Compound; Space group; System; Functional; Remark; Result
AlSc3O; Cmcm; (010) surface plane, terminated by half a plane of O over Sc; DFT (r2SCAN); -; perpendicular relaxation of the outermost oxygen atoms away from the slab's central plane -0.28 angstrom
Ruddlesden–Popper Zr2Ba3O7; -; O interstitial (O_i), Δμ at the growth limit of lowest defect ΔHf; r2SCAN with HSE06 band edges; further charges may be stable; "E_form at the VBM (q = +2) 1.21 eV; E_form at the VBM (q = +1) 1.38 eV; E_form at the VBM (q = 0) 1.38 eV; E_form at the VBM (q = -1) 4.26 eV; E_form at the VBM (q = -2) 6.34 eV"
Y3GaC; Pm-3m; (110) surface, ending in half a plane of Y over YGaC; DFT (r2SCAN); -; work function 2.30 eV
MgO; Fm-3m; B on Mg's site next to Ga on Mg's site; hybrid DFT (HSE06); B_Mg–Ga_Mg(-2) has rearranged away from the named sites; "metastable double acceptor level (-1/-2) above Ev 5.63 eV; metastable double acceptor level (-1/-2) below Ec 0.91 eV"
GaZrPd2; Fm-3m; (100) surface plane, terminated by half a plane of Pd over ZrGa; DFT (r2SCAN); -; work function 4.22 eV
BiO2 (dibismuth tetroxide); C2/c; small hole polaron; DFT (r2SCAN); -; "E_trap 0.17 eV; energy level above the valence band maximum 0.67 eV; lattice distortion energy 0.50 eV"
Al8Fe4La; I4/mmm; (100) surface plane, terminated by LaAl4 over Al; DFT (r2SCAN); -; work function 3.92 eV
Hg4SeS3; Pmn21; S vacancy, site 4b at 0.25 0.33 0.11, in the growth that favours it most; r2SCAN+rVV10 with HSE06 band edges; further charges may be stable; "E_form at the VBM (q = +2) -0.25 eV; E_form at the VBM (q = +1) 0.05 eV; E_form at the VBM (q = 0) 0.35 eV"
BiSe2 (bismuth diselenide); C2/m; (20-3) surface plane, terminated by Se over Se and Se, from the bulk band edges; hybrid DFT (HSE06); -; conduction band minimum below the vacuum level 4.78 eV
K5Y2Si4O13F; P21/m; O on F's site; hybrid DFT (HSE06); further charges may be stable; "acceptor level (0/-1) above Ev 1.72 eV; acceptor level (0/-1) below Ec 4.45 eV"
Sr2V0.875Ti0.125O4; I4/mmm; randomly mixed alloy; r2SCAN+U; -; "heat of mixing -0.7 meV per atom; regular-solution interaction parameter -0.047 eV per shared site; net magnetic spin moment μ_spin 0.00 μB/atom; ρ 5.14 g/cm3; excess volume relative to Vegard's law 0.0 %"
Ti0.476Zr1.524Cu; I4/mmm; random alloy; DFT (r2SCAN); -; ΔHf -0.10 eV per atom